Simulation summary

crystal; space group; case; theory; remark; calculated bandgap [eV]
In2Mg (010); Cm; 8.4 Å thick film; HSEsol; -; 0.00
Co4FeNi2; R3m; -; DFT-LDA; -; 0.00
IrNb5Rh4 (110); P4/mmm; 6.0 Å thick film; GAM; -; 0.00
AuI; C2/m; two-dimensional (2D) nanosheet, 4-layer stack; HSE06+D3(BJ); -; 2.21
CsGaBiH; P3m1; -; HISS+SOC; doubtful: the gap is so narrow that the bands may be crossed or inverted; 0.08
Ba3Pd2Ag7; R-3m; -; HSE06 hybrid DFT; -; 0.00
CuInPt2 (100); I4/mmm; 4.0 Å thick film; HSE12s; -; 0.00
PtSi2Zr (001); Cmcm; 5.9 Å thick film; HSE06 hybrid DFT; -; 0.00
Ta3W4 (101); I4/mmm; 9.5 Å thick film; HSE12; -; 0.00
WCo2Ni; I-4m2; (100) surface, 3.5 Å film; HSE06 hybrid DFT; -; 0.00
ordered HgSe0.5Te0.5 (010); Pmn2_1; 9.0 Å thick film; HSE12s; -; 1.21
AlCuMnPt; F-43m; -; HSE06 hybrid DFT; -; 0.00